DFT results

| Crystal | Theory | Remark | E°_red (vs. SHE) [V] |
|---|---|---|---|
| the aqueous half-reaction [V(NH3)(H2O)5]³⁺ + e⁻ ⇌ [V(NH3)(H2O)5]²⁺ | LC-ωPBE-D3(BJ)/SMD//B3LYP-D4 with no outer waters and a literature proton hydration energy | the same calculation in ωB97M-V/SMD missed its lab check; the method's mean absolute error on like measurements is 0.44 V | 0.57 |
| the aqueous half-reaction [TiCl(OH)4(H2O)]⁻ + H⁺ + e⁻ ⇌ [TiCl(OH)3(H2O)2]⁻ | ωB97M-V/SMD//B3LYP-D4 with 12 explicit outer waters | the method's mean absolute error on like measurements is 0.19 V | 0.03 |
| aqueous half-reaction [TiOCl2(OH)2(H2O)]²⁻ + H⁺ + e⁻ ⇌ [TiCl2(OH)3(H2O)]²⁻ | r²SCAN-D4/SMD//B3LYP-D4 with 12 explicit outer waters | the method's mean absolute error on like measurements is 0.30 V; a species often fell apart among outer waters | -0.78 |
| redox couple [WOCl2(OH)(H2O)2] + H⁺ + e⁻ ⇌ [WCl2(OH)2(H2O)2] (aq) | PBE0-D3(BJ)/SMD//B3LYP-D4 with no outer waters | the same calculation in ωB97M-V/SMD missed its lab check; the method's mean absolute error on like measurements is 0.38 V | -0.51 |